barite-type BaMnO₄ was studied in r2SCAN (remark: the magnetic order is undecided), where its largest atomic moment equals 0.80 μB, its size of the spin polarisation at Fermi level equals 100 % and its lead of parallel spins over the best other order equals 1.2 meV per magnetic atom.